Calculated properties

| crystal | space group | system | method | remark | result |
|---|---|---|---|---|---|
| orthorhombic Tl3AsS4 | No. 62 | at 300 K | r2SCAN+rVV10 | - | 50% thermal conductivity accumulation frequency 17 1/cm; 90% thermal conductivity accumulation frequency 63 1/cm |
| wolframite-type gallium tantalate | - | conduction electrons | r2SCAN + SOC | - | peak relaxation-time-normalized power factor at 300 K with S at least 100 μV K⁻¹ in absolute value 14 ×10¹⁰ W/(m K² s) |
| cubic Zn3BeSe4 | No. 215 | conduction electrons | HSE06 + SOC | - | 300 K Seebeck coefficient when doped to 1e+18 carriers per cubic centimeter -263 uV/K; 300 K Seebeck coefficient when doped to 1e+19 carriers per cubic centimeter -100 uV/K; 300 K Seebeck coefficient when doped to 1e+20 carriers per cubic centimeter -26 uV/K |
| monoclinic Ba2IrF8 | No. 12 | - | HSE06 | - | electronic part of the relative permittivity (εel) 2.27; index of refraction (n) 1.51; birefringence δ 0.060; below-gap reflectance 0.041; electronic contribution to the polarizability 14.2 Å³ per formula unit |
| tetragonal C10H6CuN4NiS4 | No. 131 | - | r2SCAN+U+rVV10 and HSE06 | - | static dielectric constant ε0 4.2 |
| hexagonal GdRh3B2 | No. 191 | - | PBEsol | - | resistivity ρ at 300 K 33.0 μΩ cm |
| RbHoO2 | R-3m | - | r²SCAN | - | shortest Ho–O distance 2.30 Å; shortest Rb–O distance 2.91 Å |
| HoN | Fm-3m | - | HSE06 | - | intrinsic σ/τ at 600 K 0.0018 ×10¹⁸ per Ω m s; intrinsic σ/τ at 900 K 0.059 ×10¹⁸ per Ω m s |
| hexagonal MgNH (magnesium imide) | No. 175 | - | r²SCAN | - | Mg RMS displacement per axis at 298 K 0.103 Å; N RMS displacement per axis at 298 K 0.100 Å; H RMS displacement per axis at 298 K 0.212 Å |
| SiAsS | P-1 | at 300 K | r2SCAN+rVV10 | - | κL along a 7.4 W/m·K; lattice thermal conductivity κl in the b direction 20 W/m·K; κL,c 4.5 W/m·K |
| monoclinic BaMg3TiN4 | No. 8 | - | r²SCAN | - | largest thickness-shear coupling k² 0.7 %; maximum e31,f 0.41 C/m²; (e31,f²/ε)_max 1.3 GPa |
| monoclinic CsNa2Cl3·2H2O | No. 15 | hole carriers | r2SCAN + SOC | - | 300 K Seebeck coefficient when doped to 1e+18 carriers per cubic centimeter 745 uV/K; 300 K Seebeck coefficient when doped to 1e+19 carriers per cubic centimeter 546 uV/K; 300 K Seebeck coefficient when doped to 1e+20 carriers per cubic centimeter 347 uV/K; 300 K Seebeck coefficient when doped to 1e+21 carriers per cubic centimeter 138 uV/K |
| rhombohedral ScSiSe3 | No. 148 | - | r2SCAN + SOC | The undoped crystal's own electrons and holes change the coefficient by 10 μV/K or more up to 10¹⁸ per cm³ at 900 K, and the second set's often at heavier doping and lower temperature too. Those values hang on the gap, and on giving electrons and holes the same relaxation time. r2SCAN usually makes a gap too narrow. HSE06 gives these bands a gap of 2.02 eV | equilibrium electron-hole pair density of the undoped crystal at 900 K 9e+16 per cm³ |
| trigonal Bi2Sn2Se5 | No. 164 | - | r2SCAN+rVV10 | - | vib. free energy (50 K) 16 meV/atom; vib. free energy (100 K) 9 meV/atom; vib. free energy (200 K) -22 meV/atom; vib. free energy (298 K) -65 meV/atom; vib. free energy (600 K) -240 meV/atom; vib. free energy (1000 K) -533 meV/atom |
| BaCa2Si3O9 | P-1 | - | r²SCAN | - | vib. free energy (50 K) 82 meV/atom; vib. free energy (100 K) 81 meV/atom; vib. free energy (200 K) 73 meV/atom; vib. free energy (298 K) 57 meV/atom; vib. free energy (600 K) -22 meV/atom; vib. free energy (1000 K) -179 meV/atom |
| monoclinic KGeH | No. 11 | at 300 K | r2SCAN+rVV10 | - | percentage ratio of third-order to harmonic forces under classical thermal sampling 23; percent of heat-carrying phonon scattering due to four-phonon processes 11; percentage contribution of tunneling to thermal conductivity 4 |